Simulation summary

TiSi2C3 (space group P63mc), substitutional N impurity at the C site (N_C) (next to 1 Si and 3 Ti), 5.56% N doping; PBE (remark: doubtful: the moment doesn't fit the electron count, so bands are partly filled on this k-mesh); cell spin magnetic moment 0.758 μB; largest on-site spin moment 0.149 μB
ordered Rb0.5Na0.5HO (space group Pm), substitutional P impurity at the O site (P_O) (5-fold site), (001) biaxial strain ε_∥ = +1% (ordered-cell indexing), 1 of 12 sublattice sites; r²SCAN; cell spin magnetic moment 1 μB; largest on-site spin moment 0.084 μB
hexagonal cesium nickel fluoride (space group P63/mmc), neutral missing Ni atom (v_Ni), 30-atom simulation cell; revPBE; cell spin magnetic moment 12 μB; largest on-site spin moment 1.923 μB
ordered ZnS0.625Se0.375 (space group P3m1), substitutional P impurity at the S site (P_S) (site 1 of 5), 6.67% P doping; PBEsol (remark: doubtful); cell spin magnetic moment 0.162 μB; largest on-site spin moment 0.020 μB